Computed values

melt-quenched amorphous InGaZnO<sub>4</sub> (quench rate 270 K/ps), O atom (neighbours Ga at 1.92 Å (which has 4 O), Zn at 1.96 Å (4 O), Zn at 2.07 Å (4 O), Zn at 2.08 Å (4 O); 2.9 Å from the defect) at an O vacancy (charge +2; the missing O was bonded to 2 In and 2 Zn; nearest metals In at 2.4 Å, Zn at 2.4 Å, In at 2.4 Å, Zn at 2.5 Å and Zn at 3.2 Å) / HSE06 on r2SCAN geometries (remark: such values missed their lab check; a learned potential made the glass) / C_Q (e²qQ/h) of ¹⁷O -3.29 MHz / EFG asymmetry parameter η 0.50